r2SCAN+rVV10 predicts that orthorhombic SnAg₃Te₄ (Pmn2₁) has a principal EFG component V_zz at the Sn site of 0.37 ×10²¹ V/m² and an EFG asymmetry parameter η at the Sn site of 0.91.
r2SCAN meta-GGA gives rhombohedral AgPd₂Ba₃ (R-3c) an absorptive part of the interband relative permittivity at 3 eV of 7.6 and an absorptive part of the interband relative permittivity at 5 eV of 3.1.